Calculations on TlSe-type InGaTe2 [I4/mcm] (compare: elements) with GGA-PBE yield a V_atom (PBE) of 31.25 Å³/atom and a PBE formation energy of -0.299 eV atom⁻¹. Calculations on KLi4Br5 [P21] (compare: mixture) with GGA-PBE yield a V_atom (PBE) of 29.11 Å³/atom and a PBE formation energy of -1.595 eV atom⁻¹.